Simulation summary

According to r2SCAN, monoclinic Ni2CuAuSe8 (space group C2/m) has an average volume per atom of 20.6 Å^3/atom.